{"formula": "Mn-Ir-Co-Al compound MnIrCoAl", "sg": "P42/mmc, no. 131", "xc": "SevenNet-0 (machine-learned potential)", "ΔE relative to the F-43m configuration [meV per atom]": 74.61}
{"formula": "tantalum tin sulfide (TaSn2S6)", "sg": "C2/m, no. 12", "xc": "r2SCAN+D3(BJ)", "bulk modulus B0 [GPa]": 37}